DFT-r2SCAN predicts that Al3Ru2 (I4/mmm) has a V/N of 14 A^3/atom.